Computed values

- reaction Ru(cyclo[C(C(CH3)2)CHCHC(CH3)CHCH])* → Ru* + cyclo[C(C(CH3)2)CHCHC(CH3)CHCH]* on Ru(10-11): r²SCAN+rVV10//rev-vdW-DF2 (remark: this method puts whole depositions too far uphill) reaction energy relative to isolated adsorbed species, without coadsorbate interactions -0.08 eV